Simulation summary

Ag13In3 [Amm2, #38], +1% strain applied along the [100] axis by PBEsol -> computed band gap 0.00 eV